ωB97M-V//r²SCAN+rVV10 run on amorphous SiO2 with 4.1 OH per nm², reaction [CHO2]* + Hf(NMe2)4 → NMe2* + [CHO2]Hf(NMe2)3 (Hf(NMe2)4 = tetrakis(dimethylamido)hafnium) at a full inhibitor layer of HCOOH (bound by HCOOH + OH* → CHO2* + H2O; 4.1 per nm²), 1.45 nm² cell (remark: not checked against measurements; an unconfirmed saddle; one patch of a glass that a learned potential made; the slab has a lower form) finished: transition-state energy referenced to the reactants at infinite separation = 0.10 eV, ETS − EIS, with the adsorbed state as initial state (IS) = 1.09 eV
r²SCAN+rVV10 run on a-Al2O3 with an OH site density of 7.2 sites/nm², reaction O-H* + MoO2Cl2 → O-MoO2Cl* + HCl at a full inhibitor layer of methanethiol (bound by MeSH + OH* → CH3S* + H2O; 4.5 per nm²), less one molecule per cell,, 1.11 nm² supercell (remark: not checked against measurements; an unconfirmed saddle; one patch of a glass that a learned potential made; the slab has a lower form) finished: transition-state energy referenced to the reactants at infinite separation = -0.05 eV, ETS − EIS, with the adsorbed state as initial state (IS) = 1.31 eV
optB88-vdW//r²SCAN+rVV10 run on amorphous Si3N4, surface groups: 4.3 NH2/nm² + 4.3 NH/nm², reaction [C4H7O2]* + MoO2Cl2 → Cl* + [C4H7O2]MoO2Cl at a full inhibitor layer of butanoic acid (bound by nPrCOOH + NH2* → C4H7O2* + NH3; 4.3 per nm²), 1.16 nm² supercell (remark: not checked against measurements; a higher saddle may lie on the way; from a constrained structure, not a true saddle; its edge-sharing tetrahedra may be unusually reactive; one patch of a glass that a learned potential made; other bonds change too; the slab has a lower form; the true top may be higher) finished: transition-state energy referenced to the reactants at infinite separation = 2.36 eV, ETS − EIS, with the adsorbed state as initial state (IS) = 3.33 eV
r²SCAN+rVV10 run on bare ruthenium(0001), reaction Ru(chd)(CO)3 → C9H7O3Ru* + H* (by C-H scission; Ru(chd)(CO)3 = tricarbonyl(1,3-cyclohexadiene)ruthenium) at a full inhibitor layer of pyridine (bound by pyridine → pyridine*; 2.5 per nm²), 1.57 nm² supercell (remark: not checked against measurements; the inhibitors move aside, over an unknown barrier) finished: transition-state energy referenced to the reactants at infinite separation = 0.97 eV, ETS − EIS, with the adsorbed state as initial state (IS) = 1.69 eV, ΔETS, inhibited minus uninhibited surface, each at its best site = 3.95 eV
r²SCAN+rVV10 run on bare tungsten(110), reaction [C5H7O2]* + Ta(NMe2)5 → NMe2* + [C5H7O2]Ta(NMe2)4* (Ta(NMe2)5 = pentakis(dimethylamido)tantalum) at a full inhibitor layer of acetylacetone (enol) (bound by Hacac → C5H7O2* + ½ H2; 2.7 per nm²), less one molecule per cell,, 1.48 nm² supercell (remark: not checked against measurements; from a constrained structure, not a true saddle) finished: transition-state energy referenced to the reactants at infinite separation = 2.22 eV, ETS − EIS, with the adsorbed state as initial state (IS) = 3.33 eV